DFT results

Formula	Space group	Theory	Result
trigonal Cd₆S₅Se	#156	HSE06	calculated smallest direct gap 1.739 eV; direction-averaged hole mass m_h (harmonic mean) 0.463 m0
rhombohedral Cd₃Mg₂S₅	#160	r2SCAN	calculated smallest direct gap 2.153 eV
trigonal Ag₂BaSeTe	#156	HSE06	calculated smallest direct gap 1.345 eV
orthorhombic Ba₄N₂Se	#63	GW (G0W0@r2SCAN)	calculated smallest direct gap 0.520 eV